Within r2SCAN+rVV10, monoclinic (P21/c) Hf0.25Zr0.75O2 with Gd on 6.25% of the cation sites and compensating vacancies on 1.56% of the O sites (stress-free, one quasi-random Zr23Hf7Gd2O63 cell) is found to have an effective coordination number of Gd of 6.8, an average bond length of Gd of 2.296 angstrom, an effective coordination number of Zr of 6.6, an average bond length of Zr of 2.138 angstrom, an effective coordination number of Hf of 6.6 and an average bond length of Hf of 2.125 angstrom.